When RbCu2VS4 (Ama2) is calculated with r2SCAN shifted to the HSE06 gap, the refractive index for 589 nm light polarised parallel to the a-axis is 2.72, the refractive index along the b axis at 589 nm is 2.71 and the index of refraction along c at a wavelength of 589 nm is 2.94.
When C16H14Cr2O4Se (C2/c) is calculated with r2SCAN+rVV10, the avg. Bader vol. (Cr) is 9.4 Å3, the avg. Bader vol. (H) is 6.7 Å3, the avg. Bader vol. (C) is 10.3 Å3, the avg. Bader vol. (O) is 19.4 Å3 and the avg. Bader vol. (Se) is 32.0 Å3.
We ran r2SCAN+rVV10 on K5Na3Cl8 (R-3m) and found that its average volume per atom is 27.0 Å³ per atom.
When C7H9FN2O2 (P-1) is calculated with r2SCAN+rVV10, the average Bader charge of C is 0.69 e, the average Bader charge of H is 0.10 e, the average Bader charge of O is -1.20 e, the average Bader charge of N is -1.32 e and the average Bader charge of F is -0.69 e.
We ran r2SCAN+rVV10 on CuAuTe4 (P2/c) and found that its Te 5p orbital occupancy per atom is 4.2 and its barycentre of the filled part of the Te 5p band referenced to the Fermi energy is -3.33 eV.
When Cu14ZnAl (Amm2) is calculated with DFT (r2SCAN), the Cu-3d N(E_F) per eV per Cu atom is 0.10, the Zn-3d N(E_F) per eV per Zn atom is 0.010 and the Al-3p N(E_F) per eV per Al atom is 0.49.
We ran r2SCAN+rVV10 on PdZr2Te4 (C2/m) and found that its average Bader charge of Pd is -0.13 e, its average Bader charge of Zr is 1.67 e and its average Bader charge of Te is -0.80 e.
We ran DFT (r2SCAN) on PrZnSn (P63/mmc) and found that its formation energy from the elements is -0.74 eV atom⁻¹.
We ran DFT (r2SCAN) on Zr2CSe (R3m) and found that its interband imaginary permittivity ε″ at 3 eV is 10 and its interband imaginary permittivity ε″ at 5 eV is 9.7.
We ran DFT (r2SCAN) on LaY3Co8 (R3m) and found that its calculated E_g is 0.00 eV.
We ran r2SCAN+rVV10 on FrAuI2Cl (I4/mmm) and found that its formation energy from the elements is -0.96 eV atom⁻¹.
We ran DFT (r2SCAN) on Zr3FeIr2Ga2Al (Cm) and found that its avg. Bader vol. (Zr) is 13.4 Å3, its avg. Bader vol. (Fe) is 17.6 Å3, its avg. Bader vol. (Ir) is 25.0 Å3, its avg. Bader vol. (Ga) is 16.6 Å3 and its avg. Bader vol. (Al) is 10.2 Å3.
When Ag2CuPdBr6 (P1) is calculated with r2SCAN+rVV10, the energy separation to the next valence band of the same spin is 0.03 eV.
When TaRhB (Cmcm) is calculated with DFT (r2SCAN), the V_zz(B) is 0.21 ×10²¹ V/m², the B-site field-gradient asymmetry parameter is 0.75, the magnitude of the B quadrupole coupling constant is 0.207 MHz and the highest B NQR frequency is 0.113 MHz.
When Tl6MnTaS8 (P-43m) is calculated with r2SCAN+rVV10, the CBM effective mass is 0.57 m_e.
When SrCu2In3 (P6/mmm) is calculated with DFT (r2SCAN), the formation energy from the elements is -0.25 eV atom⁻¹.
When RbKPdH2 (I4mm) is calculated with r2SCAN shifted to the HSE06 gap, the RI (long-wavelength limit) is 2.16, the electronic contribution to the dielectric constant is 4.66, the real part of the complex refractive index at 589 nm is 3.10, the long-wavelength Δn is 0.373, the birefringence at a wavelength of 589 nm is 1.526 and the lowest photon energy with direct absorption coefficient α_dir ≥ 1 μm⁻¹ is 2.03 eV.
When C5H11IN2OS (P-1) is calculated with r2SCAN+rVV10, the band gap pressure coefficient is 1.6 meV/GPa, the calculated band gap volume deformation potential is -0.02 eV, the calculated direct-gap volume deformation potential a_V is -0.02 eV and the bulk modulus of elasticity is 10.9 GPa.
We ran r2SCAN+rVV10 on Ba2MgPt3Sb4 (P-4m2) and found that its reflectivity at 450 nm is 37 %, its reflectivity at 550 nm is 39 %, its reflectivity at 633 nm is 36 % and its reflectivity at 650 nm is 37 %.
When Ca3Sn (P63/mmc) is calculated with DFT (r2SCAN), the unscreened Drude ħω_p is 2.13 eV, the lowest principal unscreened plasma frequency is 1.97 eV, the energy of the lowest plasmon mode is 10.97 eV, the α_s (opaque sample) is 52 %, the T_vis of a 10 nm film is 21 % and the hyperbolic bandwidth is 0.00 eV.
When Y4BiSe2 (Cmcm) is calculated with r2SCAN+rVV10, the avg. Bader vol. (Y) is 19.6 Å3, the avg. Bader vol. (Bi) is 46.0 Å3 and the avg. Bader vol. (Se) is 31.9 Å3.
We ran DFT (r2SCAN) on La2Rh4InSn3 (P-4m2) and found that its average Bader charge of La is 1.61 e, its average Bader charge of Rh is -1.01 e, its average Bader charge of In is 0.28 e and its average Bader charge of Sn is 0.17 e.
We ran DFT (r2SCAN) on La3Pt8Ga (R3m) and found that its interband imaginary permittivity ε″ at 0.5 eV is 70, its interband imaginary permittivity ε″ at 0.75 eV is 38, its interband imaginary permittivity ε″ at 1 eV is 25, its interband imaginary permittivity ε″ at 1.25 eV is 22, its interband imaginary permittivity ε″ at 1.5 eV is 22 and its interband imaginary permittivity ε″ at 2 eV is 23.
We ran DFT (r2SCAN) on Sr2MgNi4Sn3 (P-4m2) and found that its average volume per atom is 20.6 Å³ per atom.